DFT results

PBEsol with a finer k-mesh on r2SCAN+rVV10 geometries run on TiN/o-ZrO2/TiN stack in short circuit ((001)-oriented Pca2_1 film, Ti-terminated (111) electrodes), 8 cation planes thick, rock-salt TiN strained to fit the film, abrupt single-domain model, polarization counted from cubic fluorite, polarized from bottom to top, with one O moved from the film's outermost layer into the electrode at the top interface, one per 80 Å², neutral cell (remark: the same calculation in r2SCAN+rVV10 missed its lab check; an electrode reconstructed; the defect may be spread over several sites) finished: energy to move that O into the electrode = -0.41 eV
PBEsol on r2SCAN+rVV10 geometries run on shorted HfO2-based FeCAP (Pca21 phase, (001) orientation) with CoSi2(001) electrodes terminated by cobalt, 8 cation planes thick, fluorite-type CoSi2 strained to fit the film, abrupt single-domain model, polarization counted from cubic fluorite, polarized from bottom to top, with one O moved from the film's outermost layer into the electrode at the top interface, one per 52 Å², neutral cell (remark: the same calculation in r2SCAN+rVV10 missed its lab check; the electrode is strained by up to 5.6%) finished: energy to move that O into the electrode = 3.20 eV
r2SCAN+rVV10 run on orthorhombic (Pca2_1) Hf0.5Zr0.5O2(001) ferroelectric capacitor with Nb(110) electrodes at zero bias, 8 cation planes thick, ordered alloy, bcc Nb strained to fit the film, abrupt single-domain model, polarization counted from cubic fluorite, polarized from bottom to top, with one O moved from the film's outermost layer into the electrode at the top interface, one per 79 Å², neutral cell (remark: this method missed its lab check) finished: energy to move that O into the electrode = 0.79 eV
LDA on r2SCAN+rVV10 geometries run on shorted HfO2-based FeCAP (Pca21 phase, (001) orientation) with MoSi2(001) electrodes terminated by silicon, 8 cation planes thick, tetragonal MoSi2 strained to fit the film, abrupt single-domain model, polarization counted from cubic fluorite, polarized from bottom to top, with one O moved from the film's outermost layer into the electrode at the top interface, one per 52 Å², neutral cell (remark: the same calculation in r2SCAN+rVV10 missed its lab check) finished: energy to move that O into the electrode = 4.01 eV
PBEsol with a finer k-mesh on r2SCAN+rVV10 geometries run on orthorhombic (Pca2_1) HfO2(001) ferroelectric capacitor with Pt(110) electrodes at zero bias, 8 cation planes thick, fcc Pt strained to fit the film, abrupt single-domain model, polarization counted from cubic fluorite, polarized from bottom to top, with one O moved from the film's outermost layer into the electrode at the bottom interface, one per 79 Å², neutral cell (remark: the same calculation in r2SCAN+rVV10 missed its lab check; the electrode is strained by up to 6.2%; an electrode reconstructed; the defect may be spread over several sites; includes a change in the film far from the defect) finished: energy to move that O into the electrode = 3.08 eV